P42/nmc HfO$_2$ containing 6.25 cation% Al, compensating O vacancies on 1.56% and further uncompensated O vacancies on 3.12% of the O sites, 0 GPa, Hf$_{30}$Al$_2$O$_{61}$ quasirandom supercell, single configuration; DFT (PBEsol) (remark: not checked against measurements; the tetragonal cell is distorted, and is tetragonal only on average); shortest edge of the pseudocubic cell: 5.035 Å; middle edge of the pseudocubic cell: 5.040 Å; longest edge of the pseudocubic cell: 5.138 Å
NH$_2$⁺ formation from an isolated N$_2$H$_4$ molecule (e⁻ + N$_2$H$_4$ → NH$_2$ + NH$_2$⁺ + 2e⁻), parent molecule: hydrazine; r2SCAN-D4//ωB97X-D3(BJ); thermochemical threshold energy at 0 K: 13.52 eV
adsorbate-free Ir (111) facet, Cl atom (bonded to Ti, and to Ir of the surface; one of 3 alike) of intact adsorbed TiCl4, surface coverage 0.98 nm⁻²; PBEsol ΔSCF on r2SCAN+rVV10 geometries (remark: its lab check passed, but had no case like this); core-level Cl 2p3/2 binding energy (from the Fermi level, calibrated to one measured line): 198.25 eV
polar orthorhombic (Pca21) HfO2 with In on 6.25% of the cation sites and compensating vacancies on 1.56% of the O sites, (111) film at +2% biaxial strain, one quasi-random Hf30In2O63 cell; r2SCAN+rVV10 (remark: not checked against measurements); calculated band gap (counting any defect levels): 4.0 eV
hydroxyl-covered α-Al$_2$O$_3$(0001) surface bearing 15.3 bridging OH groups nm⁻², reaction O-H* + TiCl4 → O-TiCl3* + HCl (first ligand exchange), cell cross-section 1.37 nm² parallel to the surface; r2SCAN+rVV10 (remark: this method missed its lab check on barriers); activation barrier (from an intermediate): 0.64 eV; transition-state energy (relative to the separated reactants): -0.79 eV; reverse barrier (from an intermediate): 0.68 eV; overall barrier (largest rise from any state to a later one, desorption included): 1.19 eV
wurtzite ZnO (space group P6$_3$mc, No. 186), Ce substituting for Zn; HSE06 hybrid DFT (remark: a further charge may be stable; not checked against measurements); highest stable charge: 2 e; lowest stable charge: 0.00 e
dangling bond of a carbon antisite (top-layer silicon site, bonded to three carbon atoms) near the polar-face 4H-SiC–SiO$_2$ interface of model 4, 0.9 Å into the 4H-SiC from interface 1, the Si face, (0001), of 4H-SiC against SiO2, total charge 0, reaction: C• + H2 → C-H + H; HSE06 + transition-state theory with a kT/h prefactor (remark: one path at one site in one model; this method missed its lab check); log10 of the zero-point-corrected forward rate per second (at 125 °C): 7.1; log10 of the zero-point-corrected forward rate per second (at 400 °C): 9.7
SiBr$_2$CH$_3$* dissociation into SiBrCH$_3$* and Br* on the Si-terminated C49-TiSi$_2$(021) surface (a < c < b); rev-vdW-DF2 (remark: not checked against measurements); reaction energy (each species adsorbed separately): -0.65 eV
vitreous SiO$_2$, reaction Si-O + NH3 → Si-NH2 + H-O of one molecule with one Si-O bond, lowest value found among bonds of this type; PBE0-D3(BJ) on r2SCAN+rVV10 geometries (remark: barely checked against measurements; a learned potential made the glass; probably about 0.2 eV too low, to judge by coupled cluster on molecules); transition-state energy (relative to the free gas and the empty glass): 0.24 eV
gaseous WS3, name: tungsten trisulfide; binary-encounter-Bethe (BEB) theory on Hartree-Fock orbitals with an ωB97M-V threshold (remark: not checked against measurements; Hartree-Fock's electronic state may differ from DFT's); total electron-impact ionization cross section at 70 eV: 15.5 Å²; total electron-impact ionization cross section at 100 eV: 14.5 Å²; total electron-impact ionization cross section at 200 eV: 10.9 Å²; total electron-impact ionization cross section at 500 eV: 6.15 Å²; total electron-impact ionization cross section at 1000 eV: 3.67 Å²
orthorhombic YF$_3$ (space group Pnma, No. 62), Sn substituting for Y, using elemental reference phases for the atomic chemical potentials; HSE06 hybrid DFT (remark: a hybrid suits this metal reservoir poorly; not checked against measurements); formation energy with Fermi level in mid gap: 8.48 eV; most stable charge with Fermi level in mid gap: -1 e; formation energy with Fermi level at valence band top (charge +1): 3.76 eV; formation energy with Fermi level at valence band top (charge -1): 13.61 eV; formation energy with Fermi level at valence band top (charge -2): 22.80 eV; formation energy with Fermi level at valence band top (charge -3): 32.39 eV
Al-doped m-HfO$_2$ (P21/c), 12.5 cat% Al, with 3.12% compensating O vacancies, on a (001) polar-phase template at +2% epitaxial strain, in its own energetically favored orientation, one Hf$_{28}$Al$_4$O$_{62}$ quasirandom configuration; r2SCAN meta-GGA (remark: not checked against measurements); mean static permittivity (at fixed strain): 18.3; static permittivity normal to the film (at fixed strain, with its long axis in the film's plane and its twofold axis in the film's plane): 20.8; mean optical permittivity: 4.35; lowest principal static permittivity (at fixed strain): 15.0; middle principal static permittivity (at fixed strain): 18.4; highest principal static permittivity (at fixed strain): 21.4
Zn/Ti co-substituted AlN in the layered hexagonal phase, kept flat, with cation-site fractions of 25% and 25%, respectively, 0 GPa, Al$_{24}$Zn$_{12}$Ti$_{12}$N$_{48}$ quasirandom supercell, single configuration; HSE06 on r2SCAN+rVV10 geometries (remark: not checked against measurements); energy relative to the wurtzite phase: 117.6 meV per formula unit
single Rh atom adsorbed on clean TiC(100); rev-vdW-DF2 (remark: the same calculation in r2SCAN+rVV10 missed its lab check on barriers); hopping diffusion barrier in the easiest direction: 0.213 eV
hydroxylated β-Ga$_2$O$_3$(010) slab carrying 5.8 bridging and 5.8 terminal OH groups per square nanometer, band of the O-H stretch of OH bonded to Ga (4 modes per cell), cell covering 1.4 square nanometres; rev-vdW-DF2 (remark: such values missed their lab check in r2SCAN+rVV10); harmonic wavenumber (intensity-weighted mean): 3666 cm-1
Ti$_2$Ni$_2$In (space group P4$_2$/mnm, No. 136), structure optimized with r2SCAN; HSE06 + Boltzmann transport with a constant relaxation time (remark: the same calculation in r2SCAN missed its lab check on Hall coefficients for a constant mean free path; so anisotropic that a polycrystal's value can lie far from the mean); ordinary weak-field Hall coefficient at 295 K (negative if electron-like) (field along a): 3.58 ×10⁻¹⁰ m³/C; ordinary weak-field Hall coefficient at 295 K (negative if electron-like) (field along c): 8.87 ×10⁻¹⁰ m³/C; ordinary weak-field Hall coefficient at 295 K (negative if electron-like) (averaged over directions): 5.34 ×10⁻¹⁰ m³/C
bare (111) face of copper, reaction [C5H4N]* + RuCp2 → C5H5* + [C5H4N]Ru(C5H5)* (RuCp2 = bis(cyclopentadienyl)ruthenium) at a full inhibitor layer of pyridine (bound by pyridine → C5H4N* + ½ H2; 4.7 per nm²), 1.48 nm² slab cell, gas phase at 10 Pa; transition-state theory on rev-vdW-DF2//r2SCAN+rVV10 (remark: not checked against measurements; from a constrained structure, not a true saddle; the final products' energy is unknown; with estimated vibrations); log10 of the net rate per site in s⁻¹, ignoring competing reactions (150 °C): -70.2; log10 of the net rate per site in s⁻¹, ignoring competing reactions (250 °C): -56.8; log10 of the net rate per site in s⁻¹, ignoring competing reactions (350 °C): -47.6
Mo(110) surface with adsorbed Mo(acac)2, acac: acetylacetonate; r2SCAN+rVV10//rev-vdW-DF2 (remark: the same calculation in rev-vdW-DF2 missed its lab check); formation energy (against Mo(s), CH4(g), H2O(g) and H2(g)): 6.20 eV
baddeleyite-type HfO$_2$, C substituting for O, O site, CN = 3 (Hf), d$_{avg}$ = 2.08 Å, M = 0 μB (q = +6), 1 μB (q = +5); DD-r2SCAN (remark: it has rearranged away from the named sites; one charge is never the lowest (negative U); an unsure charge correction); mass-weighted displacement ΔQ between the charge states (+6/+5): 3.26 amu^½ Å; largest displacement of an atom between the charge states (+6/+5): 0.27 Å
amorphous In-Ga-Zn-O (In:Ga:Zn = 3:1:1), O atom (bonded to 1 In, 1 Ga and 1 Zn; 3.86 Å from the defect) at interstitial H (charge -1; as a hydroxyl; nearest metals Ga at 2.4 Å, Zn at 2.7 Å, Ga at 2.8 Å, Zn at 2.8 Å and Zn at 3.0 Å); HSE06 on r2SCAN geometries (remark: such values missed their lab check; a learned potential made the glass; it may ionize in a larger cell; metals trap two of the electrons, and in HSE06 such forms are almost never as stable as charge +1; includes a lasting rearrangement of the glass); quadrupole coupling C_Q of ¹⁷O: 4.00 MHz
gas-phase electron-impact dissociative ionization Al(NH$_2$)$_2$ + e⁻ → NH$_2$⁺ + Al(NH$_2$) + 2e⁻; ωB97M-V//ωB97X-D3(BJ) (remark: not checked against measurements); thermochemical threshold energy at 0 K: 13.57 eV
Fe-doped 2H-WS$_2$ monolayer (free-standing) with Fe replacing W and a neighbouring adsorbed H atom; r2SCAN+rVV10 (remark: a lower bound, as the guest's own compounds aren't counted; not checked against measurements); formation energy when neutral (W-rich, with Fe from bcc Fe and H from H2 gas): 3.40 eV; formation energy when neutral (S-rich, with Fe from bcc Fe and H from H2 gas): 0.85 eV
polar Pca2₁ phase of Hf$_{0.5}$Zr$_{0.5}$O$_2$ with 6.25 cat.% Sr and compensating vacancies on 3.12% of O sites, (111) film with ε$_{xx}$ = ε$_{yy}$ = 0% in the film plane, one quasirandom Hf$_{15}$Zr$_{15}$Sr$_2$O$_{62}$ supercell, monodomain, index 1 for the long axis, index 3 for the polarization direction relative to fluorite; DFT (PBEsol) (remark: not checked against measurements); elastic constant C11: 341 GPa; elastic constant C22: 338 GPa; elastic constant C33: 343 GPa; elastic constant C23: 115 GPa; elastic constant C13: 112 GPa; elastic constant C12: 136 GPa
a 4-layer stack of MoSe2 in AbA CaC AcA CbC stacking, sites lettered from the bottom, anions in capitals; DFT-LDA (remark: not checked against measurements); lattice constant (fixed at the lone layer's): 3.244 Å; electrostatic potential step (vacuum above minus below): 0.0 mV; out-of-plane 2D polarization (positive upward): 0.000 pC/m